DFT-HSE06 run on monoclinic hafnium oxide, Zr_{Hf}-C_{O} pair, charge +1, spin 1/2, on the O site with 3 Hf at a mean 2.08 Å, about C1 symmetry, nucleus: O with 1 C at 1.45 Å, 2 Hf at 2.21 Å and 1 Zr at 2.22 Å, 1.45 Å from the atom with the most spin finished: p-orbital spin population in the atom's PAW sphere = 0.045 electrons